First-principles data

r2SCAN meta-GGA gives Sr3AlN3 (space group P6_3/m, #176) a ΔHf of -0.97 eV atom⁻¹.